Calculated properties

## clean Si(001)-2×1, with its top two layers of Ge, neutral S atom on Si's site, 2.36 nm² cell
r²SCAN+rVV10 results
remark: includes a rearrangement of the surface
mean S–host bond length at a layer-4 site under a dimer row: 2.29 Å